Relaxed structures from a DFT study of AsH3 adsorbed on bare β-Si3N4(0001)

They can include metastable forms and reference structures, such as a clean host or a free molecule. Learned potentials proposed many of the starting structures, and made any amorphous part.

A slab (AsH21N60Si45), relaxed in r2SCAN+rVV10 with the first 60 atoms held:
127
Lattice="13.1581 0 0 -6.5791 11.3953 0 0 0 24" pbc="T T F"
H 10.907 0.976 5
H 6.859 1.361 5
H 1.971 1.461 5
H 4.328 4.775 5
H 0.28 5.159 5
H 8.55 5.26 5
H -2.251 8.573 5
H 6.859 8.957 5
H 1.971 9.058 5
H 4.546 1.866 5.36
H -0.657 2.727 5.36
H 9.268 3.005 5.359
H -2.033 5.664 5.36
H 5.922 6.525 5.36
H 2.689 6.803 5.359
H 4.546 9.463 5.36
H -0.657 10.323 5.36
H -3.89 10.602 5.359
N 8.772 0 6.197
Si 10.487 0.212 6.197
Si 7.731 1.379 6.197
Si 1.52 2.207 6.197
N -0.203 2.392 6.197
N 4.609 2.426 6.197
N 8.752 2.779 6.197
N 2.193 3.798 6.197
Si 3.908 4.011 6.197
Si 1.152 5.177 6.197
Si 8.099 6.006 6.197
N -1.97 6.225 6.197
N 6.376 6.191 6.197
N 2.173 6.577 6.197
N -4.386 7.597 6.197
Si -2.672 7.809 6.197
Si 7.731 8.975 6.197
Si 1.52 9.804 6.197
N -0.203 9.989 6.197
N 4.609 10.023 6.197
N -4.406 10.375 6.197
N 4.386 0 7.649
N 10.985 1.02 7.649
N 1.97 1.372 7.649
N 6.782 1.406 7.649
Si 5.059 1.591 7.649
Si -1.152 2.42 7.649
Si 9.251 3.586 7.649
N -2.193 3.799 7.649
N 4.406 4.818 7.649
N 0.203 5.205 7.649
N 8.549 5.171 7.649
Si -1.52 5.389 7.649
Si 5.427 6.218 7.649
Si 2.672 7.384 7.649
N 4.386 7.597 7.649
N -2.173 8.617 7.649
N 1.97 8.969 7.649
N 6.782 9.003 7.649
Si 5.059 9.188 7.649
Si -1.152 10.017 7.649
Si -3.908 11.183 7.649
N 8.774 0.004 9.121
Si 10.506 0.186 9.073
Si 7.748 1.41 9.071
Si 1.487 2.206 9.073
N -0.234 2.355 9.114
N 4.656 2.418 9.117
N 8.74 2.822 9.114
N 2.193 3.796 9.118
Si 3.921 3.984 9.073
Si 1.163 5.202 9.075
Si 8.073 6.012 9.07
N -1.926 6.216 9.113
N 6.346 6.156 9.112
N 2.158 6.619 9.114
N -4.386 7.603 9.115
Si -2.65 7.784 9.098
Si 7.75 9.002 9.07
Si 1.495 9.81 9.065
N -0.225 9.968 9.107
N 4.652 10.013 9.115
N -4.42 10.423 9.117
N 10.904 1.033 10.546
N 6.82 1.332 10.55
N 4.317 4.828 10.547
N 0.232 5.119 10.542
N 8.605 5.239 10.536
N 6.815 8.935 10.541
N 2.028 9.04 10.537
N 4.389 0.005 10.607
N 2.02 1.441 10.552
Si 5.085 1.585 10.639
Si -1.176 2.417 10.636
Si 9.255 3.623 10.634
N -2.192 3.804 10.591
Si 5.413 6.201 10.637
Si 2.673 7.407 10.635
N 4.388 7.593 10.594
N -2.241 8.633 10.554
Si 5.084 9.172 10.635
Si -1.175 10.001 10.606
Si -3.909 11.207 10.639
Si -1.513 5.399 10.652
Si 7.967 1.48 11.788
Si 1.324 2.368 11.789
Si 3.864 3.775 11.793
Si 1.36 5.276 11.791
Si 7.927 6.174 11.776
Si -5.194 9.037 11.781
Si 1.354 9.97 11.774
Si 3.884 11.374 11.793
N -0.255 2.373 12.045
N 4.64 2.396 12.048
N 8.772 2.835 12.044
N -1.895 6.232 12.039
N 6.344 6.161 12.032
N 2.169 6.635 12.043
Si -2.605 7.687 11.96
N -0.23 9.987 12.02
N 4.638 9.986 12.042
N -4.396 10.408 12.045
N -4.382 7.592 12.241
N 8.781 0.01 12.261
N 2.186 3.807 12.26
H -2.138 10.583 13.805
As -2.088 9.103 13.859
H -0.815 8.783 14.567
H -3.091 8.8 14.944

A slab (AsH21N60Si45), relaxed in r2SCAN+rVV10 with the first 60 atoms held:
127
Lattice="13.1581 0 0 -6.5791 11.3953 0 0 0 24" pbc="T T F"
H 10.907 0.976 5
H 6.859 1.361 5
H 1.971 1.461 5
H 4.328 4.775 5
H 0.28 5.159 5
H 8.55 5.26 5
H -2.251 8.573 5
H 6.859 8.957 5
H 1.971 9.058 5
H 4.546 1.866 5.36
H -0.657 2.727 5.36
H 9.268 3.005 5.359
H -2.033 5.664 5.36
H 5.922 6.525 5.36
H 2.689 6.803 5.359
H 4.546 9.463 5.36
H -0.657 10.323 5.36
H -3.89 10.602 5.359
N 8.772 0 6.197
Si 10.487 0.212 6.197
Si 7.731 1.379 6.197
Si 1.52 2.207 6.197
N -0.203 2.392 6.197
N 4.609 2.426 6.197
N 8.752 2.779 6.197
N 2.193 3.798 6.197
Si 3.908 4.011 6.197
Si 1.152 5.177 6.197
Si 8.099 6.006 6.197
N -1.97 6.225 6.197
N 6.376 6.191 6.197
N 2.173 6.577 6.197
N -4.386 7.597 6.197
Si -2.672 7.809 6.197
Si 7.731 8.975 6.197
Si 1.52 9.804 6.197
N -0.203 9.989 6.197
N 4.609 10.023 6.197
N -4.406 10.375 6.197
N 4.386 0 7.649
N 10.985 1.02 7.649
N 1.97 1.372 7.649
N 6.782 1.406 7.649
Si 5.059 1.591 7.649
Si -1.152 2.42 7.649
Si 9.251 3.586 7.649
N -2.193 3.799 7.649
N 4.406 4.818 7.649
N 0.203 5.205 7.649
N 8.549 5.171 7.649
Si -1.52 5.389 7.649
Si 5.427 6.218 7.649
Si 2.672 7.384 7.649
N 4.386 7.597 7.649
N -2.173 8.617 7.649
N 1.97 8.969 7.649
N 6.782 9.003 7.649
Si 5.059 9.188 7.649
Si -1.152 10.017 7.649
Si -3.908 11.183 7.649
N 8.774 0.004 9.121
Si 10.506 0.186 9.073
Si 7.748 1.41 9.071
Si 1.487 2.206 9.073
N -0.234 2.355 9.115
N 4.656 2.418 9.116
N 8.74 2.822 9.114
N 2.192 3.796 9.118
Si 3.921 3.984 9.073
Si 1.163 5.202 9.075
Si 8.073 6.012 9.07
N -1.926 6.216 9.113
N 6.346 6.156 9.112
N 2.158 6.62 9.115
N -4.386 7.603 9.115
Si -2.65 7.784 9.098
Si 7.75 9.002 9.07
Si 1.495 9.81 9.065
N -0.224 9.968 9.107
N 4.652 10.013 9.115
N -4.42 10.423 9.117
N 10.904 1.032 10.546
N 6.819 1.331 10.55
N 4.317 4.828 10.547
N 0.231 5.119 10.542
N 8.604 5.239 10.536
N 6.815 8.935 10.541
N 2.027 9.04 10.537
N 4.389 0.005 10.607
N 2.02 1.441 10.552
Si 5.085 1.585 10.638
Si -1.176 2.417 10.636
Si 9.255 3.623 10.633
N -2.192 3.804 10.592
Si 5.413 6.201 10.637
Si 2.673 7.408 10.635
N 4.388 7.593 10.594
N -2.241 8.632 10.554
Si 5.084 9.172 10.635
Si -1.175 10.001 10.606
Si -3.909 11.207 10.639
Si -1.513 5.399 10.652
Si 7.967 1.48 11.788
Si 1.324 2.368 11.789
Si 3.864 3.774 11.793
Si 1.36 5.276 11.791
Si 7.926 6.173 11.775
Si -5.194 9.037 11.781
Si 1.354 9.97 11.774
Si 3.884 11.374 11.793
N -0.255 2.372 12.045
N 4.639 2.395 12.048
N 8.772 2.835 12.044
N -1.895 6.232 12.039
N 6.344 6.161 12.032
N 2.169 6.635 12.043
Si -2.605 7.687 11.96
N -0.231 9.987 12.021
N 4.638 9.986 12.042
N -4.396 10.408 12.045
N -4.382 7.592 12.241
N 8.781 0.01 12.261
N 2.186 3.807 12.26
H -2.141 10.584 13.806
As -2.092 9.104 13.86
H -0.821 8.784 14.572
H -3.097 8.802 14.943

A slab (AsH21N60Si45), relaxed in r2SCAN+rVV10 with the first 60 atoms held:
127
Lattice="13.1581 0 0 -6.5791 11.3953 0 0 0 24" pbc="T T F"
H 10.907 0.976 5
H 6.859 1.361 5
H 1.971 1.461 5
H 4.328 4.775 5
H 0.28 5.159 5
H 8.55 5.26 5
H -2.251 8.573 5
H 6.859 8.957 5
H 1.971 9.058 5
H 4.546 1.866 5.36
H -0.657 2.727 5.36
H 9.268 3.005 5.359
H -2.033 5.664 5.36
H 5.922 6.525 5.36
H 2.689 6.803 5.359
H 4.546 9.463 5.36
H -0.657 10.323 5.36
H -3.89 10.602 5.359
N 8.772 0 6.197
Si 10.487 0.212 6.197
Si 7.731 1.379 6.197
Si 1.52 2.207 6.197
N -0.203 2.392 6.197
N 4.609 2.426 6.197
N 8.752 2.779 6.197
N 2.193 3.798 6.197
Si 3.908 4.011 6.197
Si 1.152 5.177 6.197
Si 8.099 6.006 6.197
N -1.97 6.225 6.197
N 6.376 6.191 6.197
N 2.173 6.577 6.197
N -4.386 7.597 6.197
Si -2.672 7.809 6.197
Si 7.731 8.975 6.197
Si 1.52 9.804 6.197
N -0.203 9.989 6.197
N 4.609 10.023 6.197
N -4.406 10.375 6.197
N 4.386 0 7.649
N 10.985 1.02 7.649
N 1.97 1.372 7.649
N 6.782 1.406 7.649
Si 5.059 1.591 7.649
Si -1.152 2.42 7.649
Si 9.251 3.586 7.649
N -2.193 3.799 7.649
N 4.406 4.818 7.649
N 0.203 5.205 7.649
N 8.549 5.171 7.649
Si -1.52 5.389 7.649
Si 5.427 6.218 7.649
Si 2.672 7.384 7.649
N 4.386 7.597 7.649
N -2.173 8.617 7.649
N 1.97 8.969 7.649
N 6.782 9.003 7.649
Si 5.059 9.188 7.649
Si -1.152 10.017 7.649
Si -3.908 11.183 7.649
N 8.771 0.004 9.122
Si 10.5 0.182 9.067
Si 7.745 1.407 9.073
Si 1.503 2.198 9.108
N -0.226 2.36 9.112
N 4.65 2.416 9.112
N 8.751 2.813 9.113
N 2.2 3.792 9.114
Si 3.924 3.985 9.072
Si 1.175 5.194 9.065
Si 8.065 6.006 9.07
N -1.929 6.216 9.112
N 6.345 6.159 9.11
N 2.153 6.62 9.109
N 8.766 7.591 9.116
Si -2.668 7.785 9.07
Si 7.735 8.998 9.101
Si 1.482 9.808 9.069
N -0.239 9.961 9.116
N 4.648 10.016 9.108
N -4.418 10.411 9.123
N 10.914 1.036 10.542
N 6.81 1.343 10.546
N 4.327 4.841 10.534
N 0.244 5.114 10.532
N 8.593 5.211 10.532
N -2.272 8.628 10.545
N 2.009 9.048 10.538
N 4.381 0.006 10.597
N 1.96 1.416 10.583
Si 5.073 1.588 10.636
Si -1.174 2.42 10.576
Si 9.255 3.604 10.63
N -2.182 3.801 10.615
Si -1.477 5.39 10.628
Si 5.402 6.217 10.626
Si 2.658 7.423 10.63
N 4.371 7.597 10.58
N 6.795 8.919 10.552
Si 5.073 9.168 10.625
Si -1.187 10.001 10.637
Si -3.912 11.216 10.622
Si 7.942 1.474 11.796
Si 3.866 3.806 11.793
Si 1.405 5.284 11.757
Si 7.916 6.113 11.792
Si -2.716 7.542 11.772
Si 1.313 9.95 11.791
Si 3.834 11.366 11.77
N -0.184 2.373 11.99
N 4.633 2.419 12.028
N 8.783 2.815 12.043
N -1.886 6.198 12.039
N 6.334 6.185 12.028
N 2.145 6.674 12.037
Si 7.765 8.938 11.977
N -0.265 9.975 12.044
N 4.584 9.982 12.017
N -4.405 10.33 11.992
Si 1.524 2.206 12.064
N 2.203 3.852 12.236
N 8.791 7.521 12.234
N 8.746 0.005 12.257
H -0.64 2.82 12.779
H 2.015 1.488 13.24
As -5.624 10.514 13.566
H -4.606 9.867 14.512
